DFT results

* a-InGaZnO4 at a low density of 5.53 g/cm³, O atom (of a hydroxyl; neighbours Ga at 1.93 Å (which has 4 O), In at 2.22 Å (5 O); H at 0.974 Å; 0.97 Å from the defect) at interstitial H (charge -1; as a hydroxyl; nearest metals In at 2.6 Å, Ga at 2.6 Å, Ga at 3.1 Å, In at 3.3 Å and Ga at 3.4 Å): r²SCAN (remark: not checked against measurements; a learned potential made the glass; metals trap two of the electrons, and in HSE06 such forms are almost never as stable as charge +1; without the cell's charged background, about 0.2 eV higher per unit of positive charge; with the core hole its sign may differ) initial-state O 1s binding energy relative to the average for oxygen in the defect-free film 1.36 eV, initial-state chemical shift of the O 1s XPS binding energy from the same atom's defect-free value 1.18 eV
* reaction CH3C* → CH3* + C* on Si-terminated HfSi(210) (axes b < c < a): harmonic transition-state theory on r²SCAN+rVV10//rev-vdW-DF2 (remark: the same calculation in rev-vdW-DF2 missed its lab check on barriers; the surface itself rearranges) log10 of the reverse reaction rate per site in s⁻¹ at unit coverages and 300 °C 6.2
* single nitrogen atom substituted into the aluminum lattice 2.4 Å beneath the (111) face, off-site relaxation of N: r²SCAN+rVV10 on rescaled rev-vdW-DF2 geometries (remark: the same calculation in rev-vdW-DF2 missed its lab check on pure metals; metastable, as a structure with a displaced host atom lies lower) energy change on replacing one aluminum atom with nitrogen drawn from gaseous NH3 less 3/2 H2, the removed atom going to solid aluminum 1.11 eV, seg. energy (ref. like site at depth 4.7 Å, negative favors this site) -0.04 eV
* Si (Fd-3m), Te on Si's site at the 30° Shockley partial, Burgers vector 1/6⟨112⟩, line along ⟨110⟩, glide plane (111), core structure: glide set, with its core atoms paired along the line, one defect per 15.4 Å of line: HSE06 on r²SCAN geometries (remark: not checked against measurements) stable q (core site, EF − EV = Eg/2) 1 e, most stable charge state in the bulk with the Fermi level at mid-gap 2 e, charge transition level ε(+2/+1) at the dislocation core, relative to the bulk VBM 0.44 eV, charge transition level ε(+1/0) at the dislocation core, relative to the bulk VBM 0.62 eV, (+2/+1) transition level above the bulk valence band maximum for the defect in bulk material 0.76 eV, (+1/0) transition level above the bulk valence band maximum for the defect in bulk material 1.03 eV
* clean (100) surface of TiN, WCl5 adsorbed, 1.16 nm² supercell, gas pressure 10 Pa: transition-state theory on optB88-vdW//r²SCAN+rVV10 (remark: not checked against measurements) log₁₀ of the equilibrium fractional surface coverage of the undissociated molecule at 250 °C, reactions excluded 0.0
* the reaction (Cp)* → cyclo[CCHCHCHCH]* + H* on Al-terminated Al3Ti(110): rev-vdW-DF2 (remark: not checked against measurements) reaction energy E_rxn, non-interacting separate adsorbates 0.50 eV
* Al(CH3CH(CH2)CH3)I2 adsorbed on Al-terminated γ-TiAl(110): detailed balance with unit sticking on RPBE//rev-vdW-DF2 (remark: the same calculation in rev-vdW-DF2 missed its lab check on binding energies; some starts fell apart, so it may be short-lived) log10 of the thermal desorption rate constant k_des in s⁻¹ at 200 °C 9.9, log10 of the thermal desorption rate constant k_des in s⁻¹ at 300 °C 11.3, log10 of the thermal desorption rate constant k_des in s⁻¹ at 400 °C 12.3
* gaseous Ga(allyl)2, name: bis(allyl)gallium: ωB97M-V//ωB97X-D3(BJ) (remark: not checked against measurements) IE_v 6.77 eV, IP_ad 5.90 eV, VEA 1.16 eV, adiabatic electron affinity EA_ad 1.61 eV, anion vertical electron detachment energy (VEDE) 1.88 eV
* gas-phase dissociative electron attachment e⁻ + GeMe(OH) → Ge(OH)⁻ + CH3: CCSD(T)//ωB97X-D3(BJ) (remark: not checked against measurements) thermodynamic threshold (T = 0 K) 2.18 eV
* freestanding (001)-oriented nonpolar Pbcn ZrO2 thin film with a thickness of 6 cation layers, reference cell for hkl: 5.0 × 5.6 × 5.2 Å, adsorbate loading per face: 2 H2O per 28 Å²: r²SCAN+rVV10 (remark: not checked against measurements) parent-crystal ΔE vs. bulk monoclinic (P21/c) 142.5 meV per cation
* monoclinic HfO2 (P21/c), Mo on Hf's site, charge +2, no free-carrier scattering, 1e20 defects/cm³, averaged over directions: r²SCAN + T-matrix and Boltzmann transport (remark: this method missed its lab check on dopants that give free carriers; the host's anharmonic force constants fit less well than usual) lattice thermal conductivity at 300 K with defect scattering from the mass difference only 12.6 W/m·K
* Mo_5 cluster on the clean α-MoO3(010) surface, minimum-energy configuration found, non-reacted with the surface: GGA-PBEsol (remark: the same calculation in r2SCAN+rVV10 missed its lab check; an atom lies within the surface; a larger cell may hold a lower, longer shape; the program warned about an electronic state) energy to remove one atom from the cluster as an isolated adatom 0.30 eV
* amorphous SiO2 film surface with an areal OH density of 4.1/nm², reaction [C4H7O2]* + HfCl4 → Cl* + [C4H7O2]HfCl3 at a full inhibitor layer of butanoic acid (bound by nPrCOOH + OH* → C4H7O2* + H2O; 3.4 per nm²), less one molecule per cell,, in-plane cell area 1.45 nm²: ωB97M-V//r²SCAN+rVV10 (remark: not checked against measurements; one patch of a glass that a learned potential made; the separated products may be too high; the slab has a lower form) energy of the separated products relative to the separated reactants 0.61 eV
* beta-Si3N4 (P63/m), interstitial O, charge -1, spin 1/2, about Cs symmetry, nucleus: N with 3 Si at 1.74 to 1.75 Å, 2.5 Å from the atom with the most spin: r²SCAN on HSE06 geometries (remark: this charge is never the stable one; in a test radical the isotropic part was over 25% off the all-electron value) isotropic part of the nitrogen-14 hyperfine tensor 7.79 MHz, ¹⁴N dipolar HFCC A_dip (A∥ = A_iso + 2A_dip) 4.09 MHz
* gaseous WO2I2, name: diiododioxotungsten: r²SCAN-D4//ωB97X-D3(BJ) (remark: not checked against measurements) IE_v 9.84 eV, IP_ad 10.03 eV, adiabatic electron affinity EA_ad 2.30 eV
* clean Si(001)-2×1 with one P atom at the nearest top-layer site of the same type, not bonded to the site, reaction AsH3(g) → AsH2* + H* (dissociative adsorption) at the two atoms of one dimer (bare Si and bare Si), in-plane supercell area 2.36 nm²: transition-state theory on RPBE//r²SCAN+rVV10 (remark: r2SCAN+rVV10 missed its lab check on barriers; the adsorbed state is at another site) log10 of the surface reaction rate constant in s⁻¹, starting from the adsorbed state, at 400 °C 8.7, log10 of the surface reaction rate constant in s⁻¹, starting from the adsorbed state, at 600 °C 9.6, log10 of the surface reaction rate constant in s⁻¹, starting from the adsorbed state, at 800 °C 10.2, log10 of the surface reaction rate constant in s⁻¹, starting from the adsorbed state, at 1000 °C 10.6
* SF6/RuAl(110) adsorption system with a bare substrate, coverage 1.00 per nm², reacted: split into SF3 (on Ru), 2 × F (on Al and Ru) and F (on Al), 3 S-F bonds opened: vdW-DF2 (remark: the same calculation in r2SCAN+rVV10 missed its lab check; other products may be lower) E_ads for reactive adsorption from the gas phase (negative if exothermic) -6.60 eV
* atomic fluorine adsorbed on the AlN(10-10) surface with one OH on each topmost Al atom and one H on each topmost N atom, coverage of 1.08 nm⁻²: r²SCAN+rVV10 (remark: the surface is metastable, as it has a lower form; a bond of the surface opens) minimum F-Al distance between adsorbate F and surface Al 1.75 Å, O-H(surf)···F hydrogen bond length (shortest, H···F) 2.06 Å
* gaseous Fe(CO)3(PH3)⁺, doublet, cation of: tricarbonyl(phosphine)iron: PBE0-D3(BJ)//ωB97X-D3(BJ) (remark: a ground state's spin is unsure) electronic energy of the quartet relative to the doublet 0.09 eV
* amorphous In-Ga oxide (In:Ga = 1:1), Ga atom (bonded to 6 O; 3.29 Å from the defect) at an O vacancy holding one H (charge +1; as H on metal; the missing O was bonded to 1 In and 2 Ga; nearest metals Ga at 1.8 Å, In at 2.0 Å, Ga at 2.7 Å, Ga at 3.0 Å and In at 3.2 Å): LAK on r²SCAN geometries (remark: such values missed their lab check; a learned potential made the glass) NQCC C_Q for Ga-71 -12.8 MHz
* Ga2Cl6 on hydroxylated α-Al2O3(0001) with 15.3 bridging OH per nm², coverage 0.73 per nm², reacted: split into 2 × GaCl3 (on O), 2 Ga-Cl bonds opened: rev-vdW-DF2//r²SCAN+rVV10 (remark: not checked against measurements; other products may be lower) E_ads for reactive adsorption from the gas phase (negative if exothermic) -2.44 eV
* gaseous ZrCp(NH2)3, name: triamido(cyclopentadienyl)zirconium: ωB97M-V//ωB97X-D3(BJ) proportion of N 2p character in the vertically ionised molecular orbital 73 %, proportion of C 2p character in the vertically ionised molecular orbital 18 %, proportion of Zr 4d character in the vertically ionised molecular orbital 8 %, root-mean-square radius of the orbital emptied on vertical ionisation 2.1 Å
* SiI3OC(CH3)(CHC(CH3)(O)) adsorbed on the Si termination of IrSi(011) (unit cell with b < a < c): optB88-vdW//rev-vdW-DF2 (remark: the same calculation in rev-vdW-DF2 missed its lab check; a lower, chelated state may have been missed) adsorption energy ΔE_ads (exothermic negative) -2.63 eV, formation energy with respect to gaseous CH4, H2O, SiH4, HI and H2 0.06 eV
* gas-phase reaction SbCl2(NMe2) → SbCl2 + NMe2: PBE0-D3(BJ) (remark: not checked against measurements) enthalpy of bond dissociation at 298 K 224.5 kJ/mol, molar reaction entropy Δ_rS_m at 298 K and 1 bar 179 J/(mol K)
* clean Ir(111) surface, C atom (bonded to F, and to 3 Ir of the surface) of intact adsorbed CF, surface coverage 0.98 nm⁻²: r²SCAN ΔSCF on r²SCAN+rVV10 geometries (remark: not checked against measurements) shift in C 1s core ionisation energy (binding energy plus adsorbate-free surface work function) relative to carbon attached to 4 H in CH4 gas 0.38 eV, C 1s binding-energy shift excluding final-state relaxation, with the pre-adsorption surface work function added (reference: C bonded to 4 H in gas-phase CH4) 5.29 eV, screening contribution to the C 1s binding energy shift with respect to C bound to 4 H in gaseous CH4, with the work function of the adsorbate-free surface added -4.91 eV
* bare WC(0001), ending in W, etch step HCl(g) → Cl (on 3 W) + H (on 3 W) (HCl breaking its H-Cl bond), 0.88 nm² slab cell: rev-vdW-DF2//r²SCAN+rVV10 (remark: not checked against measurements) reaction energy from the separated reactants to the product -3.00 eV
* amorphous mixed oxide of indium, gallium and zinc in the atomic proportions 1:3:6, Zn atom (bonded to 4 O; 3.77 Å from the defect) at an O vacancy holding two H (charge 0; as two H on metals; the missing O was bonded to 1 Ga and 3 Zn; nearest metals Ga at 1.9 Å, Zn at 2.0 Å, Zn at 2.0 Å, Zn at 2.3 Å and Ga at 3.4 Å): HSE06 on r²SCAN geometries (remark: such values missed their lab check; a learned potential made the glass) C_Q (e²qQ/h) of ⁶⁷Zn 10.3 MHz
* [Mg(H2O)6]2+ cation in aqueous media, singlet octahedral complex: ωB97M-V/SMD//B3LYP-D4 with no outer waters E(HOMO) -12.231 eV, orbital energy of the possibly diffuse LUMO 0.372 eV, solvation energy ΔE_solv in implicit solvent -878.1 kJ/mol, dipole moment in the center-of-mass frame 0.16 D
* H interstitial in amorphous In-Zn-O (In:Zn = 2:1), defect charge -1, H lying 2.51 Å from the closest O and bound to Zn at 1.73 Å and to In at 2.11 and 2.24 Å: r²SCAN (remark: a learned potential made the glass; this method's wavenumbers just missed their lab check) highest H vibrational frequency in the harmonic approximation 1241 cm^-1, net atomic charge of H from Bader analysis -0.49 e
* amorphous ternary oxide containing indium and gallium in a mole ratio of 2 to 1, O atom (bonded to 4 In; to 5 In without the defect; 2.65 Å from the defect) at an O vacancy holding two H (charge 0; as two H on metals; the missing O was bonded to 4 In; nearest metals In at 2.1 Å, In at 2.2 Å, In at 2.6 Å, In at 2.6 Å and In at 3.5 Å): HSE06 on r²SCAN geometries (remark: such values missed their lab check; a learned potential made the glass) nuclear quadrupole coupling constant C_Q of ¹⁷O -1.89 MHz
* BPSG with an atomic ratio B:P:Si = 3:2:14 (modeled as Si28B6P4O75), one Xe atom, at the migration bottleneck of one glass model, inside a ring with 5 Si, 2 B and 7 O members, centred 2.01 Å from the nearest atom before gas insertion, tightest contact 2.71 Å from guest Xe to host O: transition-state theory on r²SCAN+rVV10 (remark: not checked against measurements; the glass is a bond-switching model; bonds of the glass change; counted from a lower form of the glass; uncertain by an order of magnitude or more; a real film may be far more permeable) common logarithm of that cell's permeation coefficient in mol/(m s Pa) for a dilute gas at 25 °C -73.1, common logarithm of that cell's permeation coefficient in mol/(m s Pa) for a dilute gas at 200 °C -51.4, common logarithm of that cell's permeation coefficient in mol/(m s Pa) for a dilute gas at 400 °C -40.4, common logarithm of that cell's permeation coefficient in mol/(m s Pa) for a dilute gas at 900 °C -29.3
* wurtzite GaN:Zr with 6.25% cation-site substitution and 2.08% of cation sites vacant for charge compensation, zero stress, one Ga44Zr3N48 SQS supercell, best unconstrained minimum-energy path found for switching 48 f.u.: r²SCAN+rVV10 (remark: not checked against measurements) ferroelectric switching energy barrier 103.0 meV per formula unit